{"formula": "SiC", "sg": "P63mc", "case": "interstitial Cu atom at the (4,4) 4SSF on (0001), 4H, Zhdanov symbol read toward the Si-face, q = +1, referenced to its lowest-energy site in bulk on the low-energy side of the polar stacking fault", "xc": "r²SCAN (VASP)", "remark": "not checked against measurements; uncertain by about 0.01 eV from the potential step across the fault", "defect site energy at a distance of 0.3 Å from the central plane of the fault in the cation-face direction (coordination: 3 C) [eV]": 0.451, "defect site energy at a distance of 2.2 Å from the central plane of the fault in the anion-face direction (coordination: 4 C) [eV]": 0.104, "relative energy of the site coordinated by 4 Si and 6 C atoms, 2.2 Å from the fault centre towards the cation-terminated face [eV]": 1.760, "relative defect energy ΔE at a site with 4 silicon and 6 carbon neighbours, 2.8 Å from the fault mid-plane on the anion-face side [eV]": 1.697, "defect site energy at a distance of 2.8 Å from the central plane of the fault in the cation-face direction (coordination: 4 C) [eV]": 0.133, "defect site energy at a distance of 4.7 Å from the central plane of the fault in the anion-face direction (coordination: 4 C) [eV]": 0.050}
{"formula": "Ge", "sg": "Fd-3m", "case": "substitutional Al solute on the Ge site at a coherent (111) twin boundary, charge 0, carrier retained (heavily doped case), bulk site taken as zero", "xc": "r²SCAN (VASP)", "remark": "not checked against measurements", "segregation energy in a hexagonally stacked layer 1.2 Å from the fault centre [eV]": -0.009, "segregation energy in a cubic-stacked layer 2.1 Å from the fault centre [eV]": -0.007, "segregation energy in a cubic-stacked layer 4.5 Å from the fault centre [eV]": -0.006, "segregation energy in a cubic-stacked layer 5.3 Å from the fault centre [eV]": -0.001}